[LDA (VWN)] UPt2In (#139), (001) in-plane biaxial strain of +3%, no out-of-plane cell relaxation: calculated VBM–CBM gap = 0.0 eV